La8NP3Se4 (R-3m, #166) by r²SCAN+rVV10 -> nearest neighbours (La–N) 2.77 Å, nearest neighbours (La–P) 2.93 Å, nearest neighbours (La–Se) 3.05 Å
GaHf3Ru4 (Pmmm, #47) by r²SCAN -> nearest neighbours (Hf–Ru) 2.67 Å, nearest neighbours (Ru–Ga) 2.72 Å
MnSe5Zn4 (P3m1, #156) by r²SCAN -> nearest neighbours (Zn–Se) 2.46 Å, nearest neighbours (Mn–Se) 2.50 Å
PdZn2 (Cmm2, #35) by r²SCAN -> nearest neighbours (Pd–Zn) 2.54 Å, nearest neighbours (Zn–Zn) 2.62 Å